crystal & space group & method & ordinary refractive index at 589 nm & n (E ∥ c, λ = 589 nm) \\
\hline
MgGa2SnN4 & I-42m & r2SCAN shifted to the HSE06 gap & 2.43 & 2.44 \\
BaSiF6 & R-3m & r2SCAN shifted to the HSE06 gap & 1.46 & 1.45 \\